Calculated properties

formula; symmetry; functional; remark; result
YAuP; P-6m2; SevenNet-0 (machine-learned potential); -; "C11 154.2 GPa; C12 163.2 GPa; C13 84.60 GPa; C33 140.8 GPa; C44 19.06 GPa"
Sc5CuS8; F-43m; PET-OMAD-S+D3(BJ) (machine-learned potential); -; "C11 103.8 GPa; C12 79.16 GPa; C44 -2.36 GPa"
AgInRuH6; P312; MACE-MPA-0 (machine-learned potential); doubtful: the cell is unstable against strain in DFT; "C11 158.5 GPa; C12 107.6 GPa; C13 27.12 GPa; C33 80.42 GPa; C44 -5.92 GPa"
ordered Na0.5K0.5Se0.5S0.5; P3m1; PBEsol; doubtful: the cell is unstable against strain in DFT; "C11 36.02 GPa; C12 31.00 GPa; C13 -0.76 GPa; C33 57.81 GPa; C44 -100.8 GPa"
ScAg2Ga2; I4/mmm; PET-MAD-S 1.6 (machine-learned potential); doubtful: the cell is unstable against strain in DFT; "C11 75.87 GPa; C12 110.7 GPa; C13 68.88 GPa; C33 142.1 GPa; C44 35.82 GPa"
Mn2FeIn; F-43m; r2SCAN; "not the ground state; doubtful"; "C11 38.94 GPa; C12 107.4 GPa; C44 -0.14 GPa"
Ba2MgB2O6; R-3m; PET-OMAD-S (machine-learned potential); -; "C11 189.9 GPa; C12 158.1 GPa; C13 46.03 GPa; C33 83.59 GPa; C44 -21.09 GPa"
Pd2AuCu3; P4/mmm; MACE-MPA-0 (machine-learned potential); -; "C11 139.7 GPa; C12 148.4 GPa; C13 135.1 GPa; C33 172.8 GPa; C44 83.16 GPa"
MgMn4Sn; F-43m; MACE-MPA-0 (machine-learned potential); -; "C11 90.47 GPa; C12 32.27 GPa; C44 -14.53 GPa"
Ru2CO; R3m; PET-OMAD-S (machine-learned potential); doubtful: the cell is unstable against strain in DFT; "C11 341.4 GPa; C12 255.7 GPa; C13 184.1 GPa; C33 266.7 GPa; C44 -46.98 GPa"
Pb3ZnSTe3; R3m; PET-OMAD-S (machine-learned potential); -; "C11 31.44 GPa; C12 23.35 GPa; C13 20.95 GPa; C33 57.41 GPa; C44 -3.08 GPa"
Hf3TaAs; Pm-3m; MACE-MPA-0 (machine-learned potential); -; "C11 268.4 GPa; C12 62.09 GPa; C44 0.29 GPa"
AgCu; P63/mmc; BEEF-vdW; doubtful: the cell is unstable against strain in DFT; "C11 58.06 GPa; C12 87.17 GPa; C13 50.14 GPa; C33 108.1 GPa; C44 23.33 GPa"
PtSnO; P3m1; LDA; doubtful: the cell is unstable against strain in DFT; "C11 153.6 GPa; C12 133.1 GPa; C13 81.35 GPa; C33 123.4 GPa; C44 -61.12 GPa"
KAg3SnSe4; P-43m; PET-OMat-S (machine-learned potential); -; "C11 25.96 GPa; C12 17.33 GPa; C44 -0.11 GPa"
Na2SrSnTe4; I-42m; PET-MAD-S 1.6 (machine-learned potential); -; "C11 38.85 GPa; C12 13.53 GPa; C13 17.47 GPa; C33 47.17 GPa; C44 4.31 GPa"
VPt2Ga; Fm-3m; LDA; doubtful: the cell is unstable against strain in DFT; "C11 158.9 GPa; C12 262.4 GPa; C44 41.35 GPa"
HfHgS2; P3m1; PBEsol; -; "C11 93.68 GPa; C12 17.40 GPa; C13 0.38 GPa; C33 26.10 GPa; C44 -1.48 GPa"
ordered Cs0.5Na0.5I; P4/nmm; PBEsol; doubtful: the cell is unstable against strain in DFT; "C11 -28.82 GPa; C12 54.96 GPa; C13 3.53 GPa; C33 17.72 GPa; C44 1.76 GPa"
D022 TaPt3; I4/mmm; EAM (force field); -; "C11 223.3 GPa; C12 231.8 GPa; C13 175.0 GPa; C33 172.2 GPa; C44 41.10 GPa"
LaPdGaN; P4/nmm; PET-OMAD-S (machine-learned potential); -; "C11 110.8 GPa; C12 128.6 GPa; C13 105.2 GPa; C33 229.7 GPa; C44 35.14 GPa"
CdSnZn2Te4; I-4; PBEsol; doubtful: the cell is unstable against strain in DFT; "C11 51.63 GPa; C12 37.28 GPa; C13 35.20 GPa; C33 44.18 GPa; C44 -8.92 GPa"
PbLaS2F; P4/nmm; optPBE-vdW; doubtful: the cell is unstable against strain in DFT; "C11 99.34 GPa; C12 41.81 GPa; C13 37.04 GPa; C33 76.28 GPa; C44 -6.19 GPa"
Ba2Rh; P6_3mc; PET-OMat-S (machine-learned potential); -; "C11 29.04 GPa; C12 10.06 GPa; C13 7.11 GPa; C33 -2.93 GPa; C44 3.68 GPa"